Calculated properties

When KHgF$_3$ (space group Pm$\bar{3}$m) is calculated with vdW-DF3-opt2, the calculated band gap is 0.32 eV.

When Sn6SSe3Te2 (space group P3m1) is calculated with HSE06, the calculated band gap is 0.32 eV.

When LaNi$_2$C$_4$ (space group I4$_1$/amd) (with the lattice vectors of LaNi$_2$O$_4$) is calculated with PBEsol+DMFT, the calculated band gap is 0.00 eV.

When C$_{20}$H$_{18}$ (space group C2) (at 1.5 GPa) is calculated with HSE06+D3(BJ), the calculated band gap is 3.68 eV.

We ran HSE06 on Hf$_2$ZrVN$_4$ (space group Pmmm) (at 6 GPa) and found that its calculated band gap is 0.00 eV.

When TiAg2Al (space group P4/mmm) (on the lattice of TiCu2Al) is calculated with HSE06, the calculated band gap is 0.00 eV.

We ran HSE06 on Sr2Pd2GeSi (space group P4mm) and found that its calculated band gap is 0.00 eV.

Experimentally, unstrained CuSbS2 (Pnma) has a band gap of 1.5 eV. When chalcostibite CuSbS2 (space group Pnma) (-1.2% uniaxial strain along [010]) is calculated with HSE06, the calculated band gap is 1.79 eV.

When Ru6PtNi2 (space group P-3m1) (at 3 GPa) is calculated with PBEsol, the calculated band gap is 0.00 eV.

When ScZrSnN (space group P$\bar{6}$m2) is calculated with HSE06, the calculated band gap is 0.00 eV.

As measured, unstrained HfS3 (ZrSe3 type, P21/m) has an optical gap of 2.8 eV (optical absorption). When HfS$_3$ (hafnium trisulphide) (space group Cmcm) (biaxially strained by +2% in the (010) plane, cell otherwise fixed) is calculated with r2SCAN+D3(BJ), the calculated band gap is 1.35 eV.

When V$_2$Pt$_2$S$_6$TeSe (space group P1) (FM state) is calculated with rMS-RPBEl, the calculated band gap is 0.00 eV.

When Ga2Al4N3As3 (space group P3m1) (+1.6% uniaxial strain along [1-100]) is calculated with LDA, the calculated band gap is 0.00 eV.

Measurements on AgAlSe2 (chalcopyrite, I-42d) find a band gap of 2.55 eV. When AgAlSe$_2$ (silver aluminium diselenide) (space group Ibam) is calculated with v2-sregTM, the calculated band gap is 1.81 eV.

We ran LDA on ZrSnTe$_4$ (space group Imm2) and found that its calculated band gap is 0.00 eV.

We ran HSE06 on Pb$_2$Hg$_2$ZnSe$_5$ (space group I$\bar{4}$m2) and found that its calculated band gap is 1.22 eV.